Formula & Space group & Case & Theory & Remark & Surface energy [J/m²] \\
\hline
B2 YAl & - & (110) surface plane, 12.6 Å film & SevenNet-l3i5 (machine-learned potential) & - & 0.87 \\
molybdenum arsenide Mo$_2$As$_3$ & P2$_1$/m & (100) surface plane, 12.0 Å film & TM & doubtful: it includes the strain energy of another functional's geometry & 1.02 \\
Y4RuPt3 & P4/mmm & (110) surface, 4.8 Å film & PET-OMat-S (machine-learned potential) & - & 0.99 \\
manganese boride Mn$_3$B$_2$ & P4/mbm & (101) surface plane, 7.7 Å film & PET-OMat-S (machine-learned potential) & - & 3.11 \\
titanium vanadium molybdenum nitride TiVMo$_2$N$_4$ & P3m1 & (11-20) surface plane, 4.2 Å film & HSE & doubtful: it includes the strain energy of another functional's geometry & 2.56 \\
Ga$_2$MgGeO$_6$ & C2/c & (110) surface plane, 12.9 Å film & HSE & - & 0.97 \\
intermetallic BaAu$_2$Ga$_2$ & I4/mmm & (100) surface plane, 4.5 Å film & WC & doubtful: it includes the strain energy of another functional's geometry & 0.98 \\
Cd$_3$Mg$_2$STe$_4$ & Imm2 & (100) surface plane, 4.5 Å film & r²SCAN & - & 0.27 \\
indium gallium arsenide In$_4$GaAs$_5$ & I-4m2 & (100) surface plane, 8.5 Å film & GGA-PBEsol & - & 0.55 \\
intermetallic Zr$_5$Ga$_3$ & I4/mcm & (101) surface plane, 9.5 Å film & r²SCAN & - & 1.74 \\
AuCuSn2 & R-3 & (11-20) surface, 11.0 Å film & GGA-PBEsol & - & 0.83 \\
intermetallic Ca$_5$Ag$_4$Zn & P4/mmm & (101) surface plane, 3.6 Å film & LDA & doubtful: it includes the strain energy of another functional's geometry & 0.90 \\
CdGa2HfO6 & P-3m1 & (11-20) surface, 3.4 Å film & r²SCAN+D3(BJ)-ATM & - & 0.78 \\
intermetallic Ti$_2$NbSn & Cmcm & (001) surface plane, 9.4 Å film & MS-B86bl & doubtful: it includes the strain energy of another functional's geometry & 1.83 \\
intermetallic MgNiSn$_2$ & Cmmm & (100) surface plane, 6.9 Å film & LDA & doubtful: it includes the strain energy of another functional's geometry & 0.93 \\
ZrAu2Ga & Fm-3m & (110) surface, 4.6 Å film & HISS & doubtful: it includes the strain energy of another functional's geometry & 1.17 \\
intermetallic TiFePt$_2$ & I4/mmm & (100) surface plane, 7.7 Å film & r²SCAN & doubtful & 2.48 \\
plutonium osmium boride PuOsB$_4$ & Cmmm & (010) surface plane, 4.7 Å film & optPBE-vdW & not the ground state; doubtful: it includes the strain energy of another functional's geometry & 2.77 \\
hafnium diantimonide (HfSb$_2$) & Pnnm & (010) surface plane, 3.7 Å film & rev-vdW-DF2 & doubtful: it includes the strain energy of another functional's geometry & 0.91 \\
tungsten arsenide WAs & I4$_1$md & (110) surface plane, 3.5 Å film & r²SCAN & - & 1.41 \\
barium gold gallium germanide BaAu$_2$GaGe & P4/nmm & (100) surface plane, 9.2 Å film & TM & doubtful: it includes the strain energy of another functional's geometry & 0.95 \\
cobalt chromium phosphide CoCrP$_2$ & P2$_1$/m & (001) surface plane, 17.3 Å film & LDA & doubtful: it includes the strain energy of another functional's geometry & 2.32 \\
cesium lithium chloride CsLiCl$_2$ & P4/nmm & (100) surface plane, 12.1 Å film & GGA-PBEsol & - & 0.21 \\
intermetallic Ir$_2$ZnGa & P4/mmm & (110) surface plane, 6.4 Å film & HSE & doubtful: it includes the strain energy of another functional's geometry & 2.07 \\
intermetallic YSc$_4$ & I4/mmm & (110) surface plane, 7.0 Å film & rev-vdW-DF2 & doubtful: it includes the strain energy of another functional's geometry & 1.20 \\
MgK$_2$GeSe$_4$ & I-42m & (001) surface plane, 10.0 Å film & r²SCAN & - & 0.82 \\
intermetallic Ti$_3$Fe$_2$Ga & P4/mmm & (110) surface plane, 6.2 Å film & GGA-PBEsol & - & 2.23 \\
zinc bismuth oxide ZnBi$_2$O$_4$ & C2/m & (010) surface plane, 6.8 Å film & r²SCAN & - & 0.60 \\
intermetallic Ag$_7$Al & I4/mmm & (100) surface plane, 4.0 Å film & HSEsol & doubtful: it includes the strain energy of another functional's geometry & 1.11 \\
zirconium chromium germanide ZrCr$_6$Ge$_6$ & P6/mmm & (10-11) surface plane, 11.5 Å film & PET-OMat-S (machine-learned potential) & - & 1.55 \\
intermetallic VPt$_3$ & P2$_1$/m & (001) surface plane, 8.9 Å film & HSE & doubtful: it includes the strain energy of another functional's geometry & 1.56 \\
SrGeOSe2 & P212121 & (100) surface, 9.3 Å film & r²SCAN+rVV10 & - & 0.71 \\